Calculated properties

crystal	system	method	remark	result
V_O–F complex near the a-Al2O3/a-InGaZnO4 interface	at a depth of 0.2 Å in amorphous InGaZnO4 from interface 1	DFT-HSE06	one site in one model; a lower structure may be missing; not checked against measurements	reaction energy of passivation with F2 as the atomic reservoir, EF at midgap of amorphous InGaZnO4 (negative if exothermic) -3.15 eV; passivation reaction energy at the midgap Fermi level of amorphous InGaZnO4, HF consumed and 1/2 H2 formed (negative if exothermic) -0.24 eV
fluorite-type CoSi2	He(i) center, in the lowest-lying minimum on its diffusion path	RPBE	not checked against measurements	V_rel 4.0 Å^3
Hf2Si2O5N2 in the amorphous state	reaction Hf-N + HF → Hf-F + H-N of one molecule with one Hf-N bond, at a typical Hf–N linkage of 2.21 Å, target Hf bonded to 5 O and 1 N, leaving N to 1 Si and 3 Hf, with Hf–N–X angles of 99°, 104° and 120°	PBE0-D3(BJ) on r²SCAN+rVV10 geometries	the same calculation in r2SCAN+rVV10 missed its lab check on reaction energies; a learned potential made the glass; other bonds change too; the search is unsure in glasses with a metal; the molecule splits at another bond first; the attacked bond doesn't fully break	product-state energy with the free molecule plus empty glass as the zero of energy (negative = more stable) -0.50 eV
amorphous Al2O3 on β-Ga2O3(-201)	mean line of the regular O atoms inside the amorphous Al2O3 in a stack	r²SCAN ΔSCF on HSE06 geometries	one small model of the interface; the glass has partly ordered; includes this model's interface dipole	core-level O 1s binding energy (from the valence band maximum of β-Ga2O3, calibrated to one measured line) 528.67 eV